Formula & Symmetry & Case & Functional & Remark & Result \\
\hline
1T-SnS$_2$ & - & +1.5% biaxial strain in the (0001) plane & r2SCAN+rVV10 & - & volume 23 Å³ per atom \\
W$_2$RhAl$_5$ & P4/mmm, no. 123 & - & DFT (PBEsol) & - & lattice constant a 3.804 Å; lattice constant c 8.152 Å; density 8.524 g/cm³; mean distance to the nearest neighbour 2.690 Å \\
SnZnSe$_2$ & P$\bar{4}$m2, no. 115 & - & PET-MAD-S 1.6 (machine-learned potential) & doubtful: the cell is unstable against strain in DFT & elastic constant C11 50.95 GPa; elastic constant C12 25.98 GPa; elastic constant C13 40.55 GPa; elastic constant C33 75.66 GPa; elastic constant C44 -93.99 GPa \\
antifluorite Mg2Sn & Fm-3m & +2% biaxial strain in the (001) plane & PW91+SOC & - & density of states within about 0.2 eV of the Fermi level 0.102 states/eV per atom \\